Si(100)-(2×1), with one H on each dimer atom, then modified (H replaced by Br: 1.7 per nm²), recoil ejection of Br from the surface, kick along the outward normal to the Br atom, which has 1 Br-Si bond to the surface and is outermost, 1.18 nm² cell at 0 K by HSE06 on r2SCAN geometries (remark: the same calculation in r2SCAN missed its lab check on differences between elements' cohesive energies) -> ΔE for removal of neutral Br to infinity (all atoms frozen) 3.62 eV